First-principles data

[DFT (r2SCAN)] Ir (space group No. 225), freestanding 2.15-nm-diameter nanowire oriented along the [110] direction, periodic cell of 69 atoms, current parallel to the wire at 300 K, weighted by atomic-sphere projections: G_undercoordinated/G_total (ballistic) = 45.0 %
[r2SCAN with a full core hole] In-Ga-O in the amorphous phase (In:Ga at. ratio 1:2), O atom (of a hydroxyl; neighbours Ga at 1.85 Å (which has 4 O), In at 2.15 Å (6 O); H at 0.974 Å; 0.97 Å from the defect) at interstitial H (charge +1; as a hydroxyl; nearest metals Ga at 2.4 Å, In at 2.6 Å, In at 2.7 Å, In at 3.0 Å and Ga at 3.1 Å), 1 eV broadening applied, energy calibrant: measured ZnO peak (remark: not checked against measurements; a learned potential made the glass): σ_abs at the only O K-edge peak = 1.33 Mb
[DFT (r2SCAN)] W-substituted cubic SrTiO3 (Pm-3m) ([W] = 1.0×10²¹ cm⁻³, 6.25% of Ti sites), non-SOC calculation, ordered array of neutral impurities, host at its undoped r2SCAN lattice constants (remark: not checked against measurements): energy of the lowest split conduction-band-edge level in the doped crystal relative to the undoped edge = -0.045 eV, Bloch spectral weight of the lowest-lying level of the split CB edge = 82 %, shift of the second-lowest split CBM level upon doping = 0.202 eV, unfolding weight of the second CBM sublevel in order of increasing energy = 16 %
[RPBE ΔSCF on r2SCAN+rVV10 geometries] clean Co(0001), C atom (in C6H6N; bonded to H and 2 C, and to Co of the surface; one of 2 alike) of the adsorbed product of the step aniline → NHPh* + H* (aniline dissociates at a bond to H), surface concentration Γ = 1.19 nm⁻² (remark: not checked against measurements; the product may have lower forms): core-level C 1s binding-energy shift (relative to C bonded to H and 2 C in gaseous aniline, C-C 1.39 to 1.40 Å, after adding the adsorbate-free surface's work function) = -0.66 eV
[DFT (r2SCAN)] Ru (space group No. 194), ordered alloy with Ga substituting for 1 of 16 Ru atoms, P-6m2 Ru15Ga cell, zero net charge, [0001] tensile loading, transverse and shear stresses relaxed (remark: run without spin, though a magnetic state lies lower at the highest stress): lateral strain ε_lat parallel to [2-1-10] at 1% axial extension = -0.3 %, lateral strain ε_lat parallel to [2-1-10] at 2.5% axial extension = -0.6 %, lateral strain ε_lat parallel to [2-1-10] at 5% axial extension = -1.1 %, lateral strain ε_lat parallel to [2-1-10] at 7.5% axial extension = -1.6 %, lateral strain ε_lat parallel to [2-1-10] at 10% axial extension = -2.0 %, lateral strain ε_lat parallel to [2-1-10] at 12.5% axial extension = -2.5 %
[PBEsol on HSE06 geometries] Al2O3 on (001)-oriented Si, Si dangling bond (backed by two Si and one O) with P in place of the Si (charge 0; 0.5 Å into the Si from the interface; nearest its centre are P at 0.0 Å, O at 1.6 Å and Si at 2.3 Å) in a stack (remark: atoms' shifts narrowly missed their lab check; one small model of the interface): initial-state O 1s XPS shift produced by the defect at a single atomic site 3.7 Å from its center = -0.02 eV, defect-induced ΔE_B(Si 2p) (initial state, averaged over 3 atoms 3.7 Å from the defect center) = 0.00 eV, initial-state O 1s XPS shift produced by the defect at a single atomic site 3.8 Å from its center = -0.03 eV, initial-state Si 2p XPS shift produced by the defect at a single atomic site 3.8 Å from its center = 0.01 eV, defect-induced ΔE_B(Si 2p) (initial state, averaged over 2 atoms 3.9 Å from the defect center) = 0.04 eV, initial-state O 1s XPS shift produced by the defect at a single atomic site 4.0 Å from its center = -0.03 eV
[DFT (PBEsol)] Ba-doped polar orthorhombic Hf0.5Zr0.5O2 (Pca2₁) with Ba on 3.12% of cation sites and charge-compensating vacancies on 1.56% of O sites, (001) thin film, in-plane biaxial strain -2%, one Zr16Hf15BaO63 quasirandom supercell, homogeneous ferroelectric switching along the polar/spacer layer-exchange path (remark: not checked against measurements): polarisation switching barrier = 72.4 meV per formula unit, energy offset of the reversed-polarization state from the starting state, without dopant migration = 35.2 meV per formula unit, c-axis spontaneous polarization, half the polarization change on switching = 55.5 μC/cm²
[r2SCAN on r2SCAN+rVV10 geometries] amorphous-phase Sc2O3, one triplet O2 molecule, at the minimum-energy site of one simulation cell, centre 1.09 Å from the closest atom of the guest-free glass, closest contact O···Sc = 2.15 Å (remark: not checked against measurements; a learned potential made the glass; bonds of the glass change; the search can miss sites where the gas takes an electron or reacts; the gas is partly an ion, which semilocal DFT favours; some of the gas's spin passes to the glass): solution energy (relative to the free gas, negative if bound) = 2.07 eV
[hybrid DFT (HSE06)] an O vacancy with added H near the interface of SiO2 on relaxed Si0.25Ge0.75(001), 0.0 Å into the amorphous SiO2 from interface 1 (remark: one site in one model): total spin magnetic moment (q = +1) = 0.00 μ_B, d(H–Si), shortest bond of the H atom, q = +1 = 1.633 Å, IAO-based partial atomic charge on H at total charge +1 = -0.21 e
[DFT (r2SCAN)] monoclinic ZrO2 (space group No. 14), (N_O–La_Zr) defect complex, O site (4 × Zr, 2.15–2.27 Å), q = 0 (remark: such values missed their lab check, which had only other elements): Zr 3d XPS binding energy shift from the pristine host (initial-state approximation, one atom 2.6 Å away from the defect center) = -0.30 eV, Zr 3d XPS binding energy shift from the pristine host (initial-state approximation, one atom 2.7 Å away from the defect center) = -0.30 eV, Zr 3d XPS binding energy shift from the pristine host (initial-state approximation, one atom 3.0 Å away from the defect center) = 0.04 eV, Zr 3d XPS binding energy shift from the pristine host (initial-state approximation, one atom 5.0 Å away from the defect center) = 0.39 eV
[HSE06 on r2SCAN geometries] amorphous In-Zn oxide (In:Zn = 5:1), In atom (with a share of the trapped electrons; neighbours O at 2.16, 2.26, 2.28 and 2.29 Å; nearest metal In at 2.86 Å; 1.73 Å from the defect) at an O vacancy with one H 2.1 Å away (charge -1; as H on metal; the missing O was bonded to 3 In; the metals nearest to the vacant site are In at 1.7 Å, In at 1.8 Å, In at 2.2 Å, In at 3.6 Å and In at 3.9 Å) (remark: such values missed their lab check, which had only other elements; a learned potential made the glass; the structure isn't a minimum in HSE06; metals trap two of the electrons, and in HSE06 such forms are almost never as stable as charge +1; the sign means little, as η is near 1): ¹¹⁵In quadrupolar coupling constant C_Q = -169 MHz, asymmetry parameter of the nuclear quadrupole interaction = 0.88
[DFT (PBEsol)] hydroxylated hexagonal La2O3(0001), with 10.0 OH per nm², band of the bend of OH bonded to three La (mixed with the bend of OH bonded to two La; the 2nd highest in wavenumber of 3 such; 2 modes per cell) at the reacting site before the step O-H* + MoO2Cl2 → O-MoO2Cl* + HCl, 1.2 nm² cell (remark: such values missed their lab check in r2SCAN+rVV10; one of several forms of this termination): harmonic vibrational frequency (intensity-weighted average) = 766 cm⁻¹
[G0W0@ωB97X-D3(BJ)//ωB97X-D3(BJ)] gaseous Cu(acac)(CO), name: (acetylacetonato)(carbonyl)copper (remark: not checked against measurements): vertical ionization energy from occupied level 13 (counted from the HOMO, degenerate levels as one) = 14.2 eV, vertical ionization energy from occupied level 14 (counted from the HOMO, degenerate levels as one) = 14.3 eV, vertical ionization energy from occupied level 15 (counted from the HOMO, degenerate levels as one) = 14.9 eV, vertical ionization energy from occupied level 16 (counted from the HOMO, degenerate levels as one) = 15.9 eV, vertical ionization energy from occupied level 17 (counted from the HOMO, degenerate levels as one) = 16.2 eV, vertical ionization energy from occupied level 18 (counted from the HOMO, degenerate levels as one) = 16.4 eV
[DFT (PBEsol)] Q³ α-cristobalite SiO2(101) surface (4.9 SiOH nm⁻²), band of the Hf-O stretch of OH bonded to Hf (the highest in wavenumber of 3 such; one mode per cell) at the reacting site after the step O-HfCl(OH)2* + H2O → O-Hf(OH)3* + HCl (earlier: HfCl4 binds at O-H and loses Cl as HCl, then H2O replaces the grafted group's Cl with OH, releasing HCl (twice)), cell area 1.6 nm² (remark: the product may have lower forms): ⟨d⟩ of the stretching bonds = 1.918 Å
[PBEsol (partly with r2SCAN force constants) + T-matrix and Boltzmann transport] diamond-cubic Ge (space group Fd-3m), Na on Ge's site, charge -3, Na relaxed off the site, like an interstitial beside a vacancy, no free-carrier scattering, 1e20 defects/cm³ (remark: the same calculation in r2SCAN missed its lab check on dopants that give free carriers; from a small supercell, whose images affect the defect strongly; the host's gap nearly or wholly closes in this functional; rough, as an atom is too loosely held to be harmonic; sensitive to a small gap between the defect's levels): lattice thermal conductivity (T = 300 K, boundary mean free path Λ_b = 20 nm) = 4.56 W/mK, lattice thermal conductivity (T = 300 K, boundary mean free path Λ_b = 100 nm) = 7.08 W/mK, lattice thermal conductivity (T = 300 K, boundary mean free path Λ_b = 1000 nm) = 10.3 W/mK
[HSE06 ΔSCF on r2SCAN+rVV10 geometries] pristine monoclinic HfO2(-111), surface Hf atom (bonded to 5 O, and to O of the adsorbate; 1.1 Å below the adsorbate-free surface's top heavy atom) beside intact adsorbed CF3COOH, surface concentration Γ = 0.76 nm⁻² (remark: its lab check passed, but had no case like this; its calibration, in a metal, may not carry over; at best metastable, as a reacted form is lower; a bond of the surface opens; less sure for a transition metal in a compound): Hf 4f7/2 core ionization energy (relative to the vacuum level of the surface with no adsorbate, calibrated using one experimental peak) = 21.52 eV
[ωB97X-D3(BJ)] gas-phase ligand exchange Ir(Me-amd)(CO)2 + Zn(C2H5)2 → Ir(C2H5)(CO)2 + Zn(Me-amd)(C2H5), Me-amd: N,N'-dimethylacetamidinate: d(Ir–C) of the new bond in the first product = 2.08 Å, Ir-C Mayer BO (bond formed, product 1) = 0.79, Hirshfeld charge of Ir in the first product = -0.02 e
[DFT (r2SCAN)] HfC (space group No. 225), tensile loading in the [110] direction, uniaxial stress state (remark: past the first instability in r2SCAN): true tensile stress σ at ε = 32.5% = 59.7 GPa, true tensile stress σ at ε = 35% = 58.6 GPa
[binary-encounter-Bethe (BEB) theory on G0W0 levels//ωB97X-D3(BJ)] gaseous GaH2Et, name: ethyldihydridogallium (remark: not checked against measurements): k_ion (Maxwellian electrons, k_BT = 2 eV) = 2.4e-16 m³/s, k_ion (Maxwellian electrons, k_BT = 3 eV) = 2.1e-15 m³/s, k_ion (Maxwellian electrons, k_BT = 5 eV) = 1.4e-14 m³/s, k_ion (Maxwellian electrons, k_BT = 10 eV) = 7.2e-14 m³/s
[r2SCAN-D4//ωB97X-D3(BJ)] reaction WF5(NiPr2)(g) + e⁻ → WF5⁻(g) + NiPr2(g) (remark: not checked against measurements): 0 K thermochemical limit for the reaction = 1.04 eV
[HISS] extra hydrogen atom in an interstitial position near the Al2O3/SiC(0001) boundary (4H polytype), 0.4 Å into the amorphous Al2O3 from interface 2, the C face, (000-1), of 4H-SiC against Al2O3, bonded to 1 C at charge +1, bonded to 1 C at charge -1 (remark: one site in one model; includes a wider rearrangement of the stack; the same calculation in HSE06 missed its lab check): E(+1/-1) − E_V in terms of the 4H-SiC valence band edge = 0.85 eV
[r2SCAN-D4//ωB97X-D3(BJ)] pre-reaction complex of the gas-phase protolysis Sn(CH3)F3 + HF → SnF4 + CH4, in the singlet electronic state (remark: not checked against measurements): H − H(separated reactants) at 298 K = -34.1 kJ/mol
[rev-vdW-DF2] bare RuAl(110), ordered monolayer of the alcohol C12H26O (R-OH → RO* + ½ H2, R = dodecyl), 3.19 molecules per nm², 2 per cell (remark: this kind of calculation missed its lab check; r2SCAN+rVV10's magnetism here may be an artefact; such tilts were far too large): average chain tilt angle with respect to the surface normal = 55.5 °
[r2SCAN with HSE06 band edges] B-Nb2O5, Au_Nb center, atoms exchanged with reservoirs of the pure elements (remark: not checked against measurements): E_form (E_F at midgap) = 11.79 eV, energetically most favorable charge state, Fermi level halfway between VBM and CBM = 0.00 e